DFT results

unsupported w-ZnO(0001) film (P6_3mc, 7 cation layers), 2×2 cell, with 2 × (OH⁻ added on the positive face and H⁺ added on the negative face), doped with 1 In for Zn and 1 N for O per 36 Å² cell, dopants in the middle layers
functional: r2SCAN+rVV10
remark: not checked against measurements
mean bond-vector displacement upon doping in cation plane 7, counted from the positive polarization face: 0.01 angstrom